Relaxed structures from a DFT study of the gas-phase ligand exchange TaHCl4 + BH3 → TaH2Cl3 + BH2Cl

They can include metastable forms and fragments. Learned potentials proposed many of the starting structures.

The reactants' complex (1 B, 4 Cl, 4 H and 1 Ta atoms, singlet), relaxed in ωB97X-D3(BJ):
10
pbc="F F F"
Ta 0.622 0.455 -0.223
Cl 0.446 1.821 1.614
Cl 2.087 -1.312 -0.191
Cl 2.419 1.767 -0.868
Cl -0.374 1.072 -2.198
H -0.552 -1.14 -0.677
B -1.109 -0.811 0.398
H -2.028 -1.484 0.728
H -1.363 0.404 0.213
H -0.148 -0.771 1.204

An intermediate (1 B, 4 Cl, 4 H and 1 Ta atoms, singlet), relaxed in ωB97X-D3(BJ):
10
pbc="F F F"
Ta -0.03 0.855 0.026
Cl -0.786 1.206 2.162
Cl 1.436 -1.02 1.248
Cl 2.007 1.395 -0.879
Cl -0.886 2.878 -0.641
H -1.246 0.4 -1.112
B 0.12 -1.455 0.019
H -0.928 -0.877 0.436
H -0.086 -2.595 -0.238
H 0.4 -0.786 -1.02
